DFT results

- YRuGa₄ in #11: r2SCAN average QTAIM atomic volume of Y 15.6 Å3, average QTAIM atomic volume of Ru 19.7 Å3, average QTAIM atomic volume of Ga 17.6 Å3
- Cs₂RbIF₆ in #2: r2SCAN average QTAIM atomic volume of Cs 35.5 Å3, average QTAIM atomic volume of Rb 26.8 Å3, average QTAIM atomic volume of I 26.6 Å3, average QTAIM atomic volume of F 17.8 Å3
- NbPdCu in #187: r2SCAN average QTAIM atomic volume of Nb 14.0 Å3, average QTAIM atomic volume of Pd 17.0 Å3, average QTAIM atomic volume of Cu 13.0 Å3
- Ba₂AlAmO₅ in #4: r2SCAN average QTAIM atomic volume of Ba 24.1 Å3, average QTAIM atomic volume of Al 3.6 Å3, average QTAIM atomic volume of Am 17.6 Å3, average QTAIM atomic volume of O 15.9 Å3
- ZnNiFeO(PO₄)₂ in #62: r2SCAN+U average QTAIM atomic volume of Zn 10.4 Å3, average QTAIM atomic volume of Ni 8.2 Å3, average QTAIM atomic volume of Fe 7.3 Å3, average QTAIM atomic volume of P 2.8 Å3, average QTAIM atomic volume of O 13.8 Å3
- DyPd2Ga in Pnma: r2SCAN average QTAIM atomic volume of Dy 16.4 Å3, average QTAIM atomic volume of Pd 20.8 Å3, average QTAIM atomic volume of Ga 14.3 Å3
- La₆Sn₂SbTe₃ in #12: r2SCAN+rVV10 average QTAIM atomic volume of La 25.0 Å3, average QTAIM atomic volume of Sn 44.9 Å3, average QTAIM atomic volume of Sb 44.5 Å3, average QTAIM atomic volume of Te 44.5 Å3
- Ti6Ni7Zn16 in Fm-3m: r2SCAN average QTAIM atomic volume of Ti 12.6 Å3, average QTAIM atomic volume of Ni 13.9 Å3, average QTAIM atomic volume of Zn 13.8 Å3
- SrCaAg₂Br₆ in #146: r2SCAN+rVV10 average QTAIM atomic volume of Ag 20.3 Å3, average QTAIM atomic volume of Sr 19.6 Å3, average QTAIM atomic volume of Ca 13.9 Å3, average QTAIM atomic volume of Br 37.7 Å3
- AgCuI₂ in #31: r2SCAN+rVV10 average QTAIM atomic volume of Ag 24.9 Å3, average QTAIM atomic volume of Cu 16.7 Å3, average QTAIM atomic volume of I 39.8 Å3
- MnAlF5 in Cmcm: r2SCAN+U average QTAIM atomic volume of Mn 10.4 Å3, average QTAIM atomic volume of Al 3.0 Å3, average QTAIM atomic volume of F 14.2 Å3
- Rb₂SiOSe₂ in #12: r2SCAN+rVV10 average QTAIM atomic volume of Rb 29.9 Å3, average QTAIM atomic volume of Si 5.6 Å3, average QTAIM atomic volume of O 20.7 Å3, average QTAIM atomic volume of Se 44.6 Å3
- Ca2Co2Ni15 in R-3m: r2SCAN average QTAIM atomic volume of Ca 12.1 Å3, average QTAIM atomic volume of Co 11.4 Å3, average QTAIM atomic volume of Ni 12.6 Å3
- CaPt₆B₄ in #164: r2SCAN average QTAIM atomic volume of Ca 15.3 Å3, average QTAIM atomic volume of Pt 21.4 Å3, average QTAIM atomic volume of B 6.6 Å3
- MnPd₁₅Sb₄ in #123: r2SCAN average QTAIM atomic volume of Mn 11.3 Å3, average QTAIM atomic volume of Pd 16.0 Å3, average QTAIM atomic volume of Sb 17.1 Å3
- La6SbAs5 in C2/m: r2SCAN+rVV10 average QTAIM atomic volume of La 23.3 Å3, average QTAIM atomic volume of Sb 42.0 Å3, average QTAIM atomic volume of As 36.4 Å3
- Mg₃RuRh₂Ga₃ in #189: r2SCAN average QTAIM atomic volume of Mg 5.6 Å3, average QTAIM atomic volume of Ru 21.5 Å3, average QTAIM atomic volume of Rh 25.4 Å3, average QTAIM atomic volume of Ga 16.8 Å3
- HfFeIn₅ in #123: r2SCAN average QTAIM atomic volume of Hf 17.9 Å3, average QTAIM atomic volume of Fe 14.8 Å3, average QTAIM atomic volume of In 23.4 Å3
- C₁₅H₁₃NO in #9: r2SCAN+rVV10 average QTAIM atomic volume of C 10.2 Å3, average QTAIM atomic volume of H 6.2 Å3, average QTAIM atomic volume of O 16.7 Å3, average QTAIM atomic volume of N 13.6 Å3
- Y₂HgS₄ in #227: r2SCAN+rVV10 average QTAIM atomic volume of Y 14.3 Å3, average QTAIM atomic volume of Hg 25.7 Å3, average QTAIM atomic volume of S 30.6 Å3
- Ni₁₂AgSb₃ in #123: r2SCAN average QTAIM atomic volume of Ni 11.4 Å3, average QTAIM atomic volume of Ag 14.6 Å3, average QTAIM atomic volume of Sb 16.1 Å3
- LaMgCu₄ in #216: r2SCAN average QTAIM atomic volume of La 21.3 Å3, average QTAIM atomic volume of Mg 6.9 Å3, average QTAIM atomic volume of Cu 17.6 Å3
- C₁₁H₁₃BrO₃ in #5: r2SCAN+rVV10 average QTAIM atomic volume of C 9.3 Å3, average QTAIM atomic volume of H 6.3 Å3, average QTAIM atomic volume of O 15.7 Å3, average QTAIM atomic volume of Br 38.4 Å3
- MnSc₂TiO₆ in #14: r2SCAN+U average QTAIM atomic volume of Mn 9.6 Å3, average QTAIM atomic volume of Sc 8.7 Å3, average QTAIM atomic volume of Ti 6.7 Å3, average QTAIM atomic volume of O 12.5 Å3
- CsTl2HgCl5 in I4/mcm: r2SCAN+rVV10 average QTAIM atomic volume of Cs 35.5 Å3, average QTAIM atomic volume of Tl 29.2 Å3, average QTAIM atomic volume of Hg 23.5 Å3, average QTAIM atomic volume of Cl 30.3 Å3
- SrAu3Ga in P63/mmc: r2SCAN average QTAIM atomic volume of Sr 18.2 Å3, average QTAIM atomic volume of Au 26.2 Å3, average QTAIM atomic volume of Ga 13.2 Å3
- La₂MnVS₆ in #14: r2SCAN average QTAIM atomic volume of La 20.1 Å3, average QTAIM atomic volume of Mn 10.4 Å3, average QTAIM atomic volume of V 9.8 Å3, average QTAIM atomic volume of S 25.0 Å3
- LaAu₂InGe in #129: r2SCAN average QTAIM atomic volume of La 22.9 Å3, average QTAIM atomic volume of Au 24.9 Å3, average QTAIM atomic volume of In 21.1 Å3, average QTAIM atomic volume of Ge 17.8 Å3
- C₇H₂F₄N₂O in #14: r2SCAN+rVV10 average QTAIM atomic volume of C 7.6 Å3, average QTAIM atomic volume of H 2.3 Å3, average QTAIM atomic volume of O 17.9 Å3, average QTAIM atomic volume of N 14.5 Å3, average QTAIM atomic volume of F 15.5 Å3
- V₂I₃Br in #12: r2SCAN+U+rVV10 average QTAIM atomic volume of V 13.0 Å3, average QTAIM atomic volume of I 41.8 Å3, average QTAIM atomic volume of Br 35.4 Å3
- La₂IrGa₃ in #8: r2SCAN average QTAIM atomic volume of La 23.0 Å3, average QTAIM atomic volume of Ir 26.8 Å3, average QTAIM atomic volume of Ga 20.8 Å3
- ScIrGe in #189: r2SCAN average QTAIM atomic volume of Sc 10.4 Å3, average QTAIM atomic volume of Ir 21.8 Å3, average QTAIM atomic volume of Ge 17.0 Å3